Computed values

Al2PCl (space group Pmn21), two-dimensional crystal, 2-layer stack by r2SCAN+D3(BJ) → EA 5.35 eV
zirconium carbosulfide MAX phase (space group P63/mmc) by r2SCAN → near-Fermi-level density of states (DOS, window half-width ≈ 0.2 eV) 0.192 states/eV per atom
HfZr2N3 (space group I4/mmm), (001) surface, 6.9 Å film by LDA → work function 2.51 eV
TiCoSi (space group P-62m) by PBEsol → near-Fermi-level density of states (DOS, window half-width ≈ 0.2 eV) 0.725 states/eV per atom